Computed values

When Sc2MgRh2 in P4/mbm is calculated with r2SCAN meta-GGA, the average partial charge on scandium by Bader partitioning is 1.53 e, the average partial charge on magnesium by Bader partitioning is 1.36 e and the average partial charge on rhodium by Bader partitioning is -2.21 e.

When La6Ag3N in P21/c is calculated with r2SCAN meta-GGA, the number of electrons in occupied 2p states per N atom is 3.9 and the band center ε_2p − EF of occupied N states is -3.33 eV.